Simulation summary

At the r²SCAN level, a Zn atom (bonded to 4 O; 3.20 Å from the defect) at an O vacancy (charge 0; the missing O was bonded to 2 Ga and 1 Zn; nearest metals Zn at 1.6 Å, Ga at 1.8 Å, Ga at 1.8 Å, Zn at 3.2 Å and In at 3.4 Å) in amorphous InGaZnO4 (cooled at 270 K/ps) (remark: such values missed their lab check; a learned potential made the glass) shows a QCC C_Q for Zn-67 of 20.8 MHz and an EFG asymmetry parameter η of 0.75.
According to ωB97M-V/SMD//B3LYP-D4 with no outer waters, aqueous-phase [Fe(C$_2$H$_3$N$_3$)$_2$(H$_2$O)$_4$]3+ (octahedral, sextet, ligand bound by 2 ring N, protonated at ring N ×2; ligand, in any protonation state: 1,2,4-triazole) has an orbital energy of the HOMO of -11.028 eV, a LUMO energy (may be a diffuse state) of -2.487 eV, a ΔG$_{solv}$ (implicit solvent) of -1592.2 kJ/mol and a molecular dipole moment referenced to the center of mass of 5.25 D.
According to ωB97M-V/SMD//B3LYP-D4 with 12 explicit outer waters, the aqueous conversion of NbO(OH)₃(H₂O)₂, NO₃⁻ and H⁺ into NbO(NO₃)(OH)₂(H₂O)₂ plus H₂O (ligand, in any protonation state: nitrate) (remark: not checked against measurements, and ωB97M-V/SMD's mean absolute error on binding constants is 1.8 log units) has a log K value for the reaction at 25 °C of 2.3 and a standard free energy of reaction (ΔG°_r, 25 °C) of -13.1 kJ/mol.
According to r²SCAN, a Mo-on-Pb substitution ($\mathrm{Mo_{Pb}}$) in Pb$_2$ZrTiO$_6$ [#160] (3a site, CN = 9 (O), d$_{avg}$ = 2.77 Å) has a QTAIM charge of the Mo atom with the defect in the +4 charge state of 2.78 e, a QTAIM charge of the Mo atom with the defect in the +3 charge state of 2.45 e, a QTAIM charge of the Mo atom with the defect in the +2 charge state of 2.20 e, a QTAIM charge of the Mo atom with the defect in the +1 charge state of 1.84 e, a QTAIM charge of the Mo atom with the defect in the -1 charge state of 1.16 e and a QTAIM charge of the Mo atom with the defect in the -2 charge state of 0.94 e.
At the HSE06 (partly with r2SCAN force constants) + T-matrix and Boltzmann transport level, a Li interstitial ($\mathrm{Li_{i}}$) in wurtzite BeO (defects of charge +1 at 1×10²⁰ cm⁻³, no scattering by free electrons or holes, mean over crystal directions) (remark: the same calculation in r2SCAN missed its lab check on dopants that give free carriers; the defect's scattering is probably a little low) shows a phonon thermal conductivity at 300 K with mean free paths limited to 20 nm by boundary scattering of 48.4 W/mK, a phonon thermal conductivity at 300 K with mean free paths limited to 100 nm by boundary scattering of 116 W/mK and a phonon thermal conductivity at 300 K with mean free paths limited to 1000 nm by boundary scattering of 202 W/mK.
At the optB86b-vdW on r2SCAN geometries level, vacancy-assisted Al migration in Ta$_4$N$_3$ [#139] (ordered alloy, substitutional on Ta sites and paired with V_Ta, chemical-potential limits at the pure elements or where vacancies form spontaneously, no competing phases considered) (remark: the same calculation in r2SCAN missed its lab check; diffusion in real samples may be far faster) shows a Ta-rich activation energy for diffusion via equilibrium vacancies of 4.41 eV and a N-rich activation energy for diffusion via equilibrium vacancies of 3.62 eV.
According to RPA@PBEsol//r2SCAN+rVV10, HF adsorbed on fluorinated rutile SnO2(110), with 4.7 terminal F and 4.7 bridging F per nm² (coverage 0.78 per nm², intact) (remark: not checked against measurements; depends on the slab's thickness) has an adsorption energy, defined as E(adsorbate/surface) − E(surface) − E(free adsorbate) of -0.31 eV.
At the PBE0-D3(BJ)//ωB97X-D3(BJ) level, the reaction SiFCl$_2$Br(g) → SiFClBr(g) + Cl(g) (remark: not checked against measurements) shows a D_0 of 4.62 eV.